r2SCAN meta-GGA run on tantalum disilicide (space group P6₂22, hexagonal), Cu replacing Si finished: Bader charge of Cu = -0.32 e, magnetic moment of Cu = 0.0 μB, relaxation volume = 1.2 Å³, shortest Cu-Si distance = 2.48 Å, shortest Cu-Ta distance = 2.66 Å
r2SCAN on r2SCAN+rVV10 geometries run on clean Cu(111) surface, surface Cu atom (bonded to 9 Cu, and to O of the adsorbate; 0.1 Å above the adsorbate-free surface's top heavy atom; one of 2 alike) beside intact adsorbed Hf(OMe)4, coverage = 1.14/nm2 finished: Bader charge of Cu (ground state) = 0.20 e, Bader charge of Cu (with the core hole, counting its charge) = 0.70 e